According to BEEF-vdW, monoclinic Au<sub>4</sub>Cd<sub>4</sub>Ti<sub>3</sub>Zr<sub>5</sub> (Pm, #6) has an electronic density of states near the Fermi level (within about 0.4 eV) of 0.764 states/eV per atom.
According to WC, a (11-20)-oriented surface of rhombohedral GaCuPdBa (R3m, #160) (8.7 Å film) has an electron work function of 3.0 eV.
According to HSE06, aluminum substituting for cadmium (AlCd) (site 2 of 2) in monoclinic Zn<sub>3</sub>Cd<sub>2</sub>Te<sub>5</sub> (Cm, #8) (1 in 6) (remark: doubtful: it includes the strain energy of another functional's geometry) has a substitution energy E<sub>sub</sub> of 1.5 eV.
At the r²SCAN+SOC level, monoclinic In<sub>2</sub>PtCa<sub>8</sub> (C2/m, #12) (remark: doubtful: it includes the strain energy of another functional's geometry) shows a formation energy per atom of -0.5 eV atom⁻¹.
At the r²SCAN level, monoclinic PdRbCsSe<sub>2</sub> (C2/m, #12) shows an isotropic shear modulus μ (Hill approximation) of 11.97 GPa, a VRH Young's modulus of 31.57 GPa, a mixing enthalpy with respect to Immm Rb<sub>2</sub>PdSe<sub>2</sub> and Immm Cs<sub>2</sub>PdSe<sub>2</sub> of 6.770 meV atom⁻¹, a Poisson's ratio (Voigt–Reuss–Hill average) of 0.318, a speed of sound (longitudinal, polycrystalline) of 2.960 km s⁻¹ and a v<sub>t</sub> (polycrystal) of 1.528 km s⁻¹.
At the r²SCAN+SOC level, a (110)-oriented surface of tetragonal Pd<sub>2</sub>ScLa (P4/mmm, #123) (11.9 Å film) shows an electron work function of 2.9 eV.
According to r²SCAN, C54 TiSi2 (Fddd) has an electronic density of states near the Fermi level (within about 0.4 eV) of 0.347 states/eV per atom.
According to LDA, monoclinic InSiTe<sub>3</sub> (C2/m, #12) (remark: doubtful) has a m<sub>e</sub>* of 0.09 m_e.
According to PBEsol+D3, a (11-20)-oriented surface of rhombohedral AlInSb<sub>2</sub> (R3m, #160) (6.7 Å film) has an EA of 4.5 eV.
At the HISS level, Mg substituting for Mn (site 2 of 2) in CaMn2SnO6 (R3) (1 in 8) shows a computed largest gap near E<sub>F</sub> of 2.642 eV, a computed E<sub>LUMO</sub> − E<sub>HOMO</sub> of 2.642 eV, a total spin magnetic moment of the cell of 27 μ_B and a largest on-site spin moment of 4.357 μ_B.
At the r²SCAN level, a neutral oxygen interstitial defect (O<sub>i</sub>) in orthorhombic AlIn<sub>3</sub>N<sub>4</sub> (Amm2, #38) (32-atom cell, from the pure elements) shows an energy of formation of -0.5 eV.
At the HSE06 level, a (11-20)-oriented surface of hexagonal Sc<sub>4</sub>C<sub>2</sub>SbTe (P-6m2, #187) (8.6 Å film) (remark: doubtful: it includes the strain energy of another functional's geometry) shows an E<sub>surf</sub> of 1.2 J m⁻².
According to PBEsol+D3(BJ), monoclinic ZnCaP (C2/m, #12) has a directionally averaged hole effective mass (harmonic mean) of 1.073 m_e.
According to HSE06, the neutral silver vacancy (VAg) (next to 8 Ag and 4 In) in orthorhombic SnIn<sub>3</sub>Ag<sub>12</sub> (Fmmm, #69) (32-atom cell) has an electronic density of states near the Fermi level (within about 0.4 eV) of 0.292 states/eV per atom.
According to BEEF-vdW, the neutral gallium vacancy (VGa) (site 2 of 2) in trigonal AlGa<sub>2</sub>In<sub>5</sub>N<sub>8</sub> (P3m1, #156) (48-atom cell) has a total spin magnetic moment of the cell of 3 μ_B and a largest on-site spin moment of 0.505 μ_B.
According to HSE06, W substituting for Sn in Sn6SiO8 (I-4m2) (1 in 12) (remark: doubtful: it includes the strain energy of another functional's geometry) has a substitution energy E<sub>sub</sub> of 3.9 eV.